DFT results

A15 trichromium silicide, Hf incorporated on the Cr sublattice (Hf_Cr), 1/24 substitution
functional: r2SCAN-L
remark: doubtful: it includes the strain energy of another functional's geometry
ΔE_sub: 1.28 eV

Co4NbSc (F-43m), Pt incorporated on the Co sublattice (Pt_Co), 1/16 substitution
functional: SOGGA11
remark: doubtful: it includes the strain energy of another functional's geometry
ΔE_sub: -1.09 eV